DFT results

| Formula | Symmetry | System | Method | Remark | Result |
|---|---|---|---|---|---|
| zinc diffusion in the Ru lattice | - | - | RPBE | the same calculation in r2SCAN missed its lab check | activation enthalpy of diffusion, including any defect formation enthalpy 4.40 eV |
| HZO | Pc, no. 7 | Sc-Sc pair (Sc_Hf–Sc_Hf), polar orthorhombic phase, Hf and Zr in alternate (001) planes, charge -1, spin 1/2, about C1 symmetry, nucleus: O with 1 Sc at 2.06 Å, 1 Zr at 2.11 Å and 1 Hf at 2.16 Å, 2.63 Å from the atom with the most spin | r2SCAN on HSE06 geometries | this charge is never the stable one; in a test radical the isotropic part was over 25% off the all-electron value | ¹⁷O isotropic hyperfine coupling constant -18.3 MHz; anisotropic ¹⁷O hyperfine coupling constant b (A∥ = a + 2b) -15.8 MHz |
| H-terminated Si(111) (one H per surface Si atom) | - | reaction Si-H* + Zr(NMe2)4 → Si-Zr(NMe2)3* + HNMe2 (ligand exchange on a hydrogen-ended surface), 1.15 nm² cell | r2SCAN+rVV10 | its k-points omit Γ, so the gap may be too wide | slab HOMO energy vs. vacuum before reaction -5.05 eV; vacuum-aligned lowest empty level of the slab before the surface reaction -3.62 eV; E_HOMO − E_vac of the slab after the reaction step with any gaseous product removed -3.97 eV |
| interstitial O near the interface of Al2O3 on cation-terminated In0.5Ga0.5As(001) | - | 0.7 Å into the In0.5Ga0.5As from interface 2, the lower cation-terminated (001) face of In0.5Ga0.5As against Al2O3, bonded to 1 Al + 1 Ga + 1 In at charge 0, bonded to 1 Al + 1 Ga at charge -2 | TASK | one site in one model; the defect moves or rebonds away from this site; not converged with the cell's size; the same calculation in HSE06 missed its lab check | (0/-2) charge transition level above the VBM of In₀.₅Ga₀.₅As 0.53 eV |
| In-Zn-O in the amorphous phase (In:Zn at. ratio 2:1) | - | In atom (bonded to 5 O; 3.60 Å from the defect) at an O vacancy with one H 2.7 Å away (charge -1; as H on metal; the missing O was bonded to 3 In and 1 Zn; the metals nearest to the vacant site are In at 1.5 Å, In at 2.1 Å, Zn at 2.2 Å, In at 2.4 Å and In at 3.7 Å) | r2SCAN | not checked against measurements; a learned potential made the glass; it may ionize in a larger cell; metals trap two of the electrons, and in HSE06 such forms are almost never as stable as charge +1; without the cell's charged background, about 0.2 eV higher per unit of positive charge; with the core hole its sign may differ | In 1s binding energy shift in the initial-state approximation, relative to the In mean in the pristine film 0.26 eV; initial-state indium 1s core-electron binding energy minus that of the same atom without the defect 0.02 eV |
| GaSb (110) surface, otherwise clean | - | reaction Al(CH3)2* → AlCH3* + CH3(g) (desorption of a radical) at a surface Sb atom, 1.58 nm² cell | HSE06-D3(BJ)//r2SCAN+rVV10 | not checked against measurements; includes a rearrangement of the surface | energy change on desorption 2.92 eV |
| diamond-cubic germanium | - | Cd on a lattice site (Cd_Ge), at the measured lattice, charge -1, spin 1/2, about Cs symmetry, nucleus: Ge with 3 Ge at 2.41 to 2.45 Å and 1 Cd at 2.52 Å, 4.12 Å from the atom with the most spin, mean of 2 alike | r2SCAN on HSE06 geometries | probably depends on the cell's size; sensitive to the k-mesh | N↑ − N↓ in the atom's Voronoi cell 0.037 electrons |
| amorphous indium gallium zinc oxide with an atomic ratio of In:Ga:Zn = 1:2:1 | - | O atom (bonded to 1 In, 1 Ga and 2 Zn; 2.73 Å from the defect) at an O vacancy with one H 3.9 Å away (charge -1; as H on metal; the missing O was bonded to 1 In, 2 Ga and 1 Zn; the metals nearest to the vacant site are Ga at 1.8 Å, In at 2.0 Å, In at 2.2 Å, Zn at 2.5 Å and In at 3.2 Å) | r2SCAN | not checked against measurements; a learned potential made the glass; the structure isn't a minimum in HSE06; metals trap two of the electrons, and in HSE06 such forms are almost never as stable as charge +1; without the cell's charged background, about 0.2 eV higher per unit of positive charge; with the core hole its sign may differ | O 1s binding energy shift in the initial-state approximation, relative to the O mean in the pristine film -0.23 eV; initial-state oxygen 1s core-electron binding energy minus that of the same atom without the defect -0.33 eV |
| GaAl3P4 | P-43m | Sn on P's site, an ordered alloy | HSE06 | a charge may not be stable; not checked against measurements | charge-state transition level (+2/+1) referenced to the VBM 0.06 eV; charge-state transition level (+2/+1) under the CBM 2.24 eV |
| hexagonal lanthanum oxide | - | substitutional Co on the La site (Co_La), charge -1, spin 3/2, about C3v symmetry, nucleus: O with 5 La at 2.41 to 2.82 Å, 3.55 Å from the atom with the most spin, mean of 3 alike | r2SCAN on HSE06 geometries | in a test radical the isotropic part was over 25% off the all-electron value | ¹⁷O isotropic hyperfine coupling constant -0.33 MHz; anisotropic ¹⁷O hyperfine coupling constant b (A∥ = a + 2b) -0.37 MHz |
| the reaction AlH(CH3)2* → Al(CH3)2* + H* on Al/Ni-terminated NiAl(110) precovered with 2.4 (Cp) per nm² | - | 1.64 nm² cell | harmonic transition-state theory on rev-vdW-DF2 | this method missed its lab check on clean surfaces' barriers; the layer rearranges into a higher form than its reference, and a lower one may exist; the search may have missed a lower arrangement of the layer | 200 °C forward rate constant, log10(k/s⁻¹) 12.0; 300 °C forward rate constant, log10(k/s⁻¹) 12.2; 400 °C forward rate constant, log10(k/s⁻¹) 12.4; log10(k_rev/s⁻¹) at 300 °C, per site at unit coverages 12.4 |
| reaction MoH2Cp2* + H* → MoHCp2* + H2* on Mo(111) | - | - | optB88-vdW//rev-vdW-DF2 | this method puts whole depositions too far uphill; an adsorbate's ring lies on the surface, and has nearly left its metal | Δ_rE for separately adsorbed species 0.81 eV |
| *CHCHCHC → *CCHCHC + *H over Pt(111) | - | - | rev-vdW-DF2 | this method missed its lab check | activation barrier relative to the adsorbed reactant 0.46 eV |
| β-gallium oxide | - | Ca-Ti pair (Ca_Ga–Ti_Ga), charge +1, spin 1/2, on the Ga site with 6 O at a mean 2.00 Å and the Ga site with 6 O at a mean 2.00 Å, about C1 symmetry, nucleus: O with 2 Ga at 1.91 to 2.07 Å and 1 Ca at 2.30 Å, with the most spin | PBEsol on HSE06 geometries | - | ¹⁷O isotropic hyperfine coupling constant -24.4 MHz; anisotropic ¹⁷O hyperfine coupling constant b (A∥ = a + 2b) -75.9 MHz; ¹⁷O quadrupole coupling constant -6.95 MHz; N↑ − N↓ in the atom's Voronoi cell 0.519 electrons |
| α-Ga₂O₃:Ta (R-3c) with Ta_Ga on 3.12% of Ga sites, 1.3×10²¹ cm⁻³ | - | periodic array of neutral dopants, at the undoped r2SCAN lattice, a competing form, site symmetry 3 | r2SCAN | not checked against measurements | energy relative to the favoured configuration with site symmetry 1 0.15 eV; mean radius R_1 of the first coordination shell of Ta 2.054 Å; shortest distance from Ta to an atom in its first coordination shell 2.009 Å; maximum Ta–ligand bond length 2.100 Å; off-site displacement of the tantalum atom 0.03 Å; magnetic moment per impurity atom 1.26 Bohr magnetons |
| reaction Ni(iPr-amd)2(g) + 2 SiH4(g) → NiSi2(s) + 2 CH3CH(CH3)NCHCH3(g) + 2 CH3CN(g) + C2H2(g) + 6 H2(g) | - | iPr-amd: N,N'-diisopropylacetamidinate | ωB97M(2) with measured sublimation enthalpies and rev-vdW-DF2's formation energy of the solid | the same calculation in ωB97M-V missed its lab check | enthalpy of reaction at 298 K 3.13 eV |
| polar orthorhombic (Pca21) Hf0.5Zr0.5O2 with Sr on 3.12% of the cation sites and W on 3.12% of the cation sites | - | stress-free, one quasi-random Hf15Zr15SrWO64 cell | r2SCAN+rVV10 | - | volume per cation 33.79 Å3; mean polar shift of the anions from ideal fluorite positions 0.282 Å |
| beta-silicon nitride | - | Rh in an interstitial position (Rhᵢ), charge +2, spin 1/2, about Ci symmetry, nucleus: Si with 4 N at 1.72 to 1.80 Å, 3.45 Å from the atom with the most spin, mean of 2 alike | r2SCAN on HSE06 geometries | the isotropic part lacks core polarization | ²⁹Si Fermi contact term 1.50 MHz; anisotropic part b of the silicon-29 hyperfine interaction (where A∥ = a + 2b) -0.33 MHz |
| Al(CH₃)ClF(ads) → Al(CH₃)Cl(ads) + F(ads) on RuAl(110) with mixed Al/Ru termination | - | - | harmonic transition-state theory on rev-vdW-DF2 | this method missed its lab check on barriers; no saddle was found on the path | 200 °C forward rate constant, log10(k/s⁻¹) 7.6; 300 °C forward rate constant, log10(k/s⁻¹) 8.8; 400 °C forward rate constant, log10(k/s⁻¹) 9.6; common logarithm of the reaction probability per molecule striking the surface from the gas at 300 °C 0.0 |
| CH₂C(C)CH on Al-terminated D0₂₃-ZrAl₃(110) | - | - | RPBE//rev-vdW-DF2 | the same calculation in rev-vdW-DF2 missed its lab check | reaction energy of formation from gaseous CH₄ and gaseous H₂ 5.66 eV |
| amorphous indium gallium zinc oxide with an atomic ratio of In:Ga:Zn = 3:2:1 | - | Ga atom (bonded to 4 O; 2.36 Å from the defect) at interstitial H (charge -1; as a hydroxyl; nearest metals Ga at 2.4 Å, In at 2.5 Å, In at 2.8 Å, In at 3.0 Å and In at 3.6 Å) | HSE06 on r2SCAN geometries | such values missed their lab check; a learned potential made the glass; it may ionize in a larger cell; metals trap two of the electrons, and in HSE06 such forms are almost never as stable as charge +1 | C_Q (e²qQ/h) of ⁷¹Ga -20.4 MHz |
| structurally distorted (100)-oriented cubic TaN with a bare surface | - | surface Ta atom (bonded to 5 N, and to N of the adsorbate; 0.3 Å below the adsorbate-free surface's top heavy atom; Ta-N 2.08 to 2.45 Å, Ta-adsorbate N 1.93 Å) beside reacted W(NtBu)2(NMe2)2 (split into C10H24N3W (on N and Ta) and C2H6N (on Ta)), coverage 0.65 per nm² | RPBE ΔSCF on r2SCAN+rVV10 geometries | its lab check passed, but had no case like this; the thin slab distorts; the surface is metastable, as it has a lower form; the slab is probably too thin, so it may be 0.4 eV off; its calibration, in a metal, may not carry over; other products may be lower | Ta 4f7/2 BE (vs. E_F, one-point calibration to experiment) 24.40 eV |
| monoclinic zirconia | P2₁/c, no. 14 | Ga-Nb pair (Ga_Zr–Nb_Zr), charge -1, spin 1/2, about C1 symmetry | DD-PBE0 on HSE06 geometries | - | summed spin population Σρ(Ga) 0.01 electrons; summed spin population Σρ(Nb) 0.76 electrons; summed spin population Σρ(O) 0.19 electrons; summed spin population Σρ(Zr) 0.05 electrons |
| hexagonal germanium dioxide | - | Al-Hf pair (Al_Ge–Hf_Ge), charge 0, spin 1/2, about C1 symmetry, nucleus: Ge with 4 O at 1.73 to 1.75 Å, 3.62 Å from the atom with the most spin | r2SCAN on HSE06 geometries | HSE06, which gave the structure, may spread the hole too far | N↑ − N↓ in the atom's Voronoi cell -0.003 electrons |
| a free-standing (-111) film of 6 cation layers cut from monoclinic (P21/c) Hf0.5Zr0.5O2 | - | Hf and Zr in alternate planes, bare, doped with 1 Mg for Hf and 1 O vacancy per 44 Å² cell, dopants in the outermost cation layer | r2SCAN+rVV10 | not checked against measurements | ECN_av(Mg) 3.9; average Mg bond length 2.034 Å; average net Bader charge per Mg atom 1.70 e; shortest Mg–vacancy distance d(Mg–V_O) 2.35 Å; change in bond vectors far from the dopant atoms (mean) 0.01 Å |
| the aqueous oxidation of the Ge-Ge bond of GeH(GeH3)(OH)-GeH3 (a cluster model of germanium) by peracetic acid with HF | - | 3 further explicit waters, etchant at 1 mol/L, its parts already together, multistep oxidation | ωB97M-V/SMD//B3LYP-D4 | this method missed its lab check; probably too high, as this functional overestimates saddles with a long O-O bond | Gibbs energy of the second transition state relative to the separated reactants, 2 Ge-O bonds form, Ge-Ge breaks and O-O breaks, 25 °C 110.2 kJ mol⁻¹ |
| initially bare GaN(10-10), after replacing 2 N by 3 O at 4.1 places per nm² | - | 0.99 nm² cell | rev-vdW-DF2//r2SCAN+rVV10 | - | change in vacuum level on surface modification, aligned to the potential in the slab interior 1.17 eV |
| amorphous indium gallium zinc oxide with an atomic ratio of In:Ga:Zn = 1:4:1 | - | Zn atom (neighbours O at 1.92, 2.00, 2.05 and 2.07 Å; nearest metal Ga at 2.95 Å; 2.9 Å from the defect) at interstitial H (charge +1; as a hydroxyl; nearest metals Zn at 2.5 Å, Ga at 2.6 Å, In at 2.6 Å, Ga at 2.8 Å and Ga at 2.8 Å) | HSE06 ΔSCF on r2SCAN geometries | not checked against measurements; a learned potential made the glass; includes a lasting rearrangement of the glass; without the cell's charged background, about 0.2 eV higher per unit of positive charge | zinc 2p core-level binding energy minus its mean value in the film without defects 0.58 eV |
| HfO₂(-111) (monoclinic, chlorinated surface, 9.2 Cl/nm²) | - | reaction Hf* + 4 Cl* + 2 NH3(g) → Hf vacancy + HfCl2(NH2)2(g) + 2 HCl(g) at a top Hf atom (originally bonded to 4 O and 3 Cl), 1.31 nm² cell | RPBE//r2SCAN+rVV10 | r2SCAN+rVV10 missed its lab check on which materials etch; includes the strain of a crowded layer; may include a rearrangement of the surface | energy of the overall reaction per atom removed -0.56 eV |
| the aqueous cleavage of the Ti-O bond of Ti(OH)3-OTi(OH)3 (a cluster model of TiO2) by HF2⁻ | - | 2 further explicit waters, etchant at 1 mol/L, a path on which the metal first binds the new group | LC-ωPBE-D3(BJ)/SMD//B3LYP-D4 | this method missed its lab check; includes the metal's uptake of water; the metal may hold too few waters; forms with a further bridge, which can be much lower, were left out | free energy of the product complex with respect to the isolated reactants at 25 °C -21.9 kJ mol⁻¹ |
| gas-phase ligand exchange Mo(CH2CHCH2)Cp(CO)2 + Al(C2H5)3 → Mo(C2H5)Cp(CO)2 + Al(CH2CHCH2)(C2H5)2 | - | - | PBE0-D3(BJ)//ωB97X-D3(BJ) | not checked against measurements | enthalpy of reaction at 298 K 84.3 kJ mol⁻¹ |
| SiO₂(101) (α-cristobalite, 4.9 single silanols/nm²) | - | band of the Si-O stretch of OH bonded to Si (mixed with the motion of the slab's own bonds; the lower in wavenumber of 2 such; one mode per cell) at the reacting site after the step O-Ru(C5H5)* + H2O → O-Ru(OH)* + CpH (earlier: RuCp2 binds at O-H and loses Cp as CpH), 1.6 nm² cell | rev-vdW-DF2 | not checked against measurements; the product may have lower forms | integrated IR absorption intensity per cell, polarised along the surface normal 0.3 km/mol |